compound & symmetry & case & theory & result \\
\hline
Sn2Si5 & P1 & Al substituting for Si (site 10 of 10), 1 in 20 & r2SCAN+SOC & DOS within ~0.4 eV of E$_{F}$ 0.116 states/eV per atom \\
GeSi$_{4}$Sn & P$\bar{3}$m1 & neutral Ge self-interstitial, 36-atom supercell & DFT (r2SCAN) & DOS within ~0.4 eV of E$_{F}$ 0.125 states/eV per atom \\
Mg2Pt6B & Fm-3m & - & DFT (r2SCAN) & DOS within ~0.4 eV of E$_{F}$ 0.465 states/eV per atom \\
Hf2Nb16C15 & C2/m & middle pair & WC & DOS within ~0.4 eV of E$_{F}$ 0.311 states/eV per atom \\
orthorhombic copper germanium selenide & - & Pd substitutional on Cu, substitution level 1/10 & DFT (r2SCAN) & DOS within ~0.4 eV of E$_{F}$ 0.259 states/eV per atom \\
CGaNbTi & P$\bar{6}$m2 & - & DFT (PBEsol) & DOS within ~0.4 eV of E$_{F}$ 0.323 states/eV per atom; G$_{VRH}$ 114.2 GPa; isotropic Young's modulus in the Voigt–Reuss–Hill (VRH) scheme 281.4 GPa; C11 323.3 GPa; C12 107.2 GPa; C13 106.8 GPa \\
Mo$_{2}$Ti$_{2}$V & R$\bar{3}$m & Ta substitutional on Ti, substitution level 1/14 & hybrid DFT (HSE06) & DOS within ~0.4 eV of E$_{F}$ 0.865 states/eV per atom \\
Pd$_{3}$S$_{2}$Sb$_{2}$ & I2$_{1}$3 & neutral Sb vacancy defect, 28-atom supercell & DFT (PBEsol) & DOS within ~0.4 eV of E$_{F}$ 0.331 states/eV per atom \\
As$_{4}$Ga$_{6}$NSb & Cm & neutral As vacancy defect (site 4 of 4), 36-atom supercell & DFT (PBEsol) & DOS within ~0.4 eV of E$_{F}$ 0.156 states/eV per atom \\
A15 trichromium silicide & - & Ge substitutional on Cr, substitution level 1/24 & BEEF-vdW & DOS within ~0.4 eV of E$_{F}$ 0.743 states/eV per atom \\
Ni7GaAs2 & I4/mmm & Al substituting for As, 1 in 10 & SG4 & DOS within ~0.4 eV of E$_{F}$ 0.604 states/eV per atom \\
Mo$_{2}$Si$_{3}$Ti$_{3}$ & Amm2 & - & HISS & DOS within ~0.4 eV of E$_{F}$ 0.449 states/eV per atom \\